First-principles data

1. an extra Ni atom in amorphous LaAlO3, charge -1, mean over cells' lowest sites: DFT (r2SCAN) (remark: a learned potential made the glass; charge or spin leaves the guest in some cells) Ni Bader charge -0.42 e, N↑ − N↓ 1 μB
2. interstitial Ni in amorphous MgAl2O4, charge: +1, configurational average over supercells: DFT (r2SCAN) (remark: a learned potential made the glass) Bader charge of nickel (Ni) at the saddle point of the diffusion hop 0.58 e, total magnetization at the diffusion saddle point 1 μB, dNN(Ni) at the migration transition state 1.92 Å, transition-state strain energy of the glass matrix for migration 2.18 eV